Benchmark for elpasolite Cs2LiLaCl6 (Fm-3m)

Lattice constant a
- calculated, DFT-HSE06: 10.79 Å
- calculated, DFT-r2SCAN: 10.73 Å
- calculated, DFT-PBEsol: 10.58 Å
- calculated, DFT-PBE: 10.84 Å
- experiment: 10.724 Å (elpasolite (cubic K2NaAlF6 type), powder X-ray diffraction)